Computed values

According to PBE0@PBE, an ultrathin sheet of bismuth oxyiodide has an ionization energy of 7.2 eV. At the PBE level, a sheet of SnO shows an ionization energy of 5.3 eV. According to PBEsol, an ultrathin sheet of SnPbSSe (remark: doubtful) has an ionization energy of 3.8 eV. At the PBE level, a sheet of In2SeS (+0.5% biaxial strain in its plane) (remark: doubtful) shows an ionization energy of 6.0 eV. At the PBEsol+D3(BJ) level, an ultrathin sheet of ordered In0.5Ga0.5S0.5Se0.5 (+4.8% in-plane uniaxial strain perpendicular to the shortest lattice vector, other dimensions fixed) (remark: doubtful) shows an ionization energy of 6.0 eV. At the HSE06@PBE level, an ultrathin sheet of W2MoTe2SSe3 (-1.5% in-plane biaxial strain) (remark: doubtful) shows an ionization energy of 5.0 eV. At the HSEsol level, an ultrathin sheet of MoSTe (remark: doubtful: the step to a band edge, which was taken from another method's bands, may not hold here) shows an ionization energy of 5.6 eV. At the HSE06@PBE level, a sheet of SnGeS2Se2 (+2% uniaxial strain along a shortest lattice vector, other dimensions held) shows an ionization energy of 6.5 eV.